Task: estimate the rev-vdW-DF2 result for MgIrAgAl (F-43m, cubic).
Answer: lowest zone-centre optic mode frequency (negative when imaginary) 112.1 cm^-1

Task: estimate the PET-MAD-S 1.6 (machine-learned potential) result for Ta2Ir (I4/mmm) (on the lattice of Zr2Ir).
Answer: lowest zone-centre optic mode frequency (negative when imaginary) 14.15 cm^-1

Q: What does SevenNet-l3i5+D3(BJ) (machine-learned potential) give for Ba2LaRuO6 (P-1, triclinic) (remark: not the ground state)?
A: The lowest zone-centre optic mode frequency (negative when imaginary) is 43.94 cm^-1.

Q: What does DFT-r2SCAN give for VGa2F4 (I4/mmm, tetragonal)?
A: The lowest zone-centre optic mode frequency (negative when imaginary) is 50.25 cm^-1.

Q: What does DFT-PBEsol give for Ti2Sn (P63/mmc, hexagonal) (+1.5% isotropic strain within the (0001) plane)?
A: The lowest zone-centre optic mode frequency (negative when imaginary) is 76.77 cm^-1.

Task: estimate the DFT-r2SCAN result for Cd4Mg3Se2Te5 (R3m, rhombohedral).
Answer: lowest zone-centre optic mode frequency (negative when imaginary) 17.67 cm^-1

Q: What does vdW-DF2 give for H2Pb2SOI2 (Cm, monoclinic)?
A: The lowest zone-centre optic mode frequency (negative when imaginary) is 20.31 cm^-1.

Task: estimate the DFT-PBEsol result for Na2TlPBr6 (R-3, rhombohedral).
Answer: lowest zone-centre optic mode frequency (negative when imaginary) 32.20 cm^-1, relative permittivity εr (electronic contribution, averaged over directions) 4.689 and static refractive index n(0) averaged over directions 2.165